Simulation summary

formula & case & theory & remark & energy change on adsorption of the intact molecule (negative if bound) [eV] \\
\hline
methylated amorphous SiO₂ with 2.8 × 10¹⁴ Si-CH₃/cm² and 1.4 × 10¹⁴ OH/cm² (SiOCH model) & WF6 adsorbed, A = 1.45 nm² per cell & HSE06-D3(BJ)//r2SCAN+rVV10 & not checked against measurements; one patch of a glass that a learned potential made; the slab may have a lower form & -0.57 \\